First-principles data

MgMoN2 (P63/mmc, No. 194), manganese replacing magnesium, 5.56% Mn
functional: hybrid DFT (HSE06)
lattice constant a: 2.893 Å
unit cell dimension c: 10.51 Å
⟨d⟩ from the doped site to its 6 NNs: 2.173 Å
lattice volume change on a per-atom basis: 0.287 %

CdHgZnSe3 (Cm), (010) surface, 8.4 Å film
functional: SCAN+rVV10
electron affinity: 4.42 eV

ZrVSi2O7 (C2)
functional: SCAN+rVV10
largest local magnetic moment (spin contribution): 2.622 Bohr magnetons

LuNi (Pnma), (010) surface, 6.0 Å film
functional: DFT (PBEsol)
N(E) within ~0.2 eV of E_F: 0.550 states/eV per atom

SrAgZnSi2 (I-4m2, No. 119), (100) facet, 6.4 Å film
functional: hybrid DFT (HSE06)
remark: doubtful: it includes the strain energy of another functional's geometry
γ_surf: 1.04 J/m²

Cu4In3Sn (Pmm2, No. 25)
functional: hybrid DFT (HSE06)
N(E) within ~0.4 eV of E_F: 0.272 states/eV per atom

WC-type ZrTe
functional: v2-sregTM
N(E) within ~0.4 eV of E_F: 0.268 states/eV per atom

Te (Pm-3m, No. 221), (311) facet, 9.5 Å film
functional: MS2
work function φ: 4.98 eV
lab value: Te (A8, P3121): work function = 4.73 eV (thermionic)

Ga3Al2P4Sb (R3m, No. 160), (11-20) facet, 3.9 Å film
functional: hybrid DFT (HSE06)
ionisation energy: 5.99 eV

NiCu3 (P4/mmm, No. 123)
functional: r2SCAN+rVV10
N(E) within ~0.4 eV of E_F: 0.692 states/eV per atom

BaPdZnAl (R3m, No. 160)
functional: PET-OMAD-S (machine-learned potential)
bulk modulus B: 53 GPa

Cr2Co3Ir3 (Fmmm, No. 69)
functional: PBEsol+DMFT
largest local d moment surviving at long times in the paramagnet: 1.158 Bohr magnetons
largest instantaneous d-shell moment m_inst: 2.377 Bohr magnetons
m*/m_band: 1.919

fluorite-type AuIn2, mercury replacing indium, 1 in 16
functional: r2SCAN+SOC
N(E) within ~0.4 eV of E_F: 0.316 states/eV per atom

B2 NiAl (Pm-3m), Hf substituting for Al, 12.5% Hf
functional: rev-vdW-DF2
N(E) within ~0.4 eV of E_F: 0.485 states/eV per atom

Mn5Si3-type Zr5Si3, niobium replacing zirconium (8-fold site), 1 in 20
functional: PET-OMat-S (machine-learned potential)
energy of substitution: 0.10 eV

TiAu4 (I4/m, No. 87), (101) facet, 13.5 Å film
functional: PET-OMat-S (machine-learned potential)
γ_surf: 1.35 J/m²

CoAgAl2 (Fm-3m, No. 225)
functional: PBEsol+DMFT
theoretical energy gap: 0.00 eV

Y2CS (P63/mmc, No. 194), (11-20) facet, 5.5 Å film
functional: DFT (PBEsol)
electron affinity: 3.03 eV

ZrCuSi (Pnma), (001) surface, 10.8 Å film
functional: hybrid DFT (HSE06)
N(E) within ~0.2 eV of E_F: 0.422 states/eV per atom

RbPb2Br5 (I4/mcm), neutral F interstitial, 32-atom cell, from the pure elements
functional: N12
remark: doubtful: it includes the strain energy of another functional's geometry
formation enthalpy: -0.93 eV

ScMn2Al4 (I4/mmm, No. 139)
functional: DFT (PBEsol)
lattice constant a: 6.373 Å
unit cell dimension c: 5.083 Å
density: 4.226 g/cm3
average nearest-neighbor distance ⟨d_NN⟩: 2.568 Å
average distance from Sc to its 4 nearest neighbors: 2.705 Å

SiO2 (P6322, No. 182), tellurium replacing silicon, 1 in 12
functional: r2SCAN+D3(BJ)-ATM
energy of substitution: 7.71 eV

Bi (P63/mmc, No. 194), (0001) facet, 10.4 Å film
functional: DFT (PBEsol)
work function φ: 3.99 eV
lab value: Bi (rhombohedral, R-3m): work function = 4.34 eV

GeSi11C2 (R3m), N substituting for C (site 1 of 2), 1 in 6
functional: DFT (PBEsol)
N(E) within ~0.4 eV of E_F: 0.135 states/eV per atom

Ti2RuNi2Al5 (P4/mmm), (110) surface, 4.1 Å film
functional: hybrid DFT (HSE06)
remark: doubtful: it includes the strain energy of another functional's geometry
γ_surf: 1.86 J/m²

FePd5 (Cmmm, No. 65)
functional: SOGGA
N(E) within ~0.2 eV of E_F: 0.939 states/eV per atom
spin polarisation near the Fermi level: -35.08 %
largest local magnetic moment (spin contribution): 3.290 Bohr magnetons

KGeF3 (P21/m, No. 11)
functional: hybrid DFT (HSE06)
theoretical widest band gap in the vicinity of the Fermi level: 4.598 eV
theoretical HOMO-LUMO gap: 4.598 eV

TaCoAl5 (P4/mmm, No. 123), copper replacing cobalt, 1 in 4
functional: hybrid DFT (HSE06)
energy of substitution: 1.09 eV

MgSc4Ag, (101)-oriented film, about 13 Å thick
functional: PBEsol+SOC
N(E) within ~0.2 eV of E_F: 1.755 states/eV per atom

PdCu4Au2 (P-4m2)
functional: DFT (r2SCAN)
density: 12.11 g/cm3
average nearest-neighbor distance ⟨d_NN⟩: 2.568 Å
average distance from Au to its 8 nearest neighbors: 2.640 Å
average distance from Cu to its 8 nearest neighbors: 2.622 Å

Nb5Al (Cmmm, No. 65)
functional: DFT (LDA)
N(E) within ~0.2 eV of E_F: 0.904 states/eV per atom

AgF2H (R-3m)
functional: HSE06@PBE
theoretical energy gap: 3.58 eV